When V solute substituting for Rh at the 60° dislocation with Burgers vector 1/2⟨110⟩ in metallic rhodium (Fm-3m) (Burgers vector 1/2⟨110⟩, line along ⟨110⟩, glide plane (111), one defect per 8.0 Å of line) is calculated with DFT (PBEsol), the shortest interatomic distance to V in the bulk crystal is 2.63 Å and the Löwdin charge of V in the bulk is 0.40 e.

We ran DFT (PBEsol) on V solute substituting for Ir at the 60° dislocation with Burgers vector 1/2⟨110⟩ in iridium (Fm-3m) (Burgers vector 1/2⟨110⟩, line along ⟨110⟩, glide plane (111), one defect per 8.1 Å of line) and found that its nearest-neighbor distance of V at the dislocation core is 2.58 Å, its net charge of V at the dislocation core from Löwdin population analysis is 0.28 e, its core-centre distance of the minimum-energy site is 5.6 Å and its excess Voronoi volume of its most stable site in the clean dislocation core is -3.2 %.

When V on Si's site at the Si core of the basal 30° Shockley partial in SiC (P63mc) (4H polytype, Burgers vector 1/3⟨1-100⟩, line along ⟨11-20⟩, glide plane (0001), core structure: glide set, with its core atoms paired along the line, one defect per 12.3 Å of line) is calculated with r2SCAN meta-GGA, the shortest interatomic distance from V in the bulk crystal (charge state 0) is 1.96 Å, the q_Löwdin(V), bulk, defect charge 0 is 1.13 e, the Hirshfeld magnetic moment of V in the bulk in charge state 0 is 0.92 μ_B and the relaxation volume Ω_rel in the bulk for charge state 0 is 3.9 Å³.

When vanadium interstitial in amorphous SiO2 (charge +3, mean over cells' lowest sites) is calculated with r2SCAN meta-GGA (remark: this method missed its lab check; a learned potential made the glass), the nearest-neighbor distance of V is 1.89 Å.

When vanadium replacing silicon at the Shockley partial of 30° character in elemental silicon (Fd-3m) (Burgers vector 1/6⟨112⟩, line along ⟨110⟩, glide plane (111), core structure: glide set, with its core atoms paired along the line, one defect per 15.4 Å of line) is calculated with r2SCAN meta-GGA, the shortest bond length of V at the dislocation core in the -1 charge state is 2.39 Å, the net atomic charge of V at the dislocation core from Löwdin population analysis, charge state -1 is 0.74 e, the Hirshfeld μ(V), core site, charge state -1 is 1.97 μ_B, the separation between the most favourable binding site and the centre of the dislocation core in charge state -1 is 3.2 Å and the ΔV/V (Voronoi) of its most favorable site in the clean core (q = -1) is 3.7 %.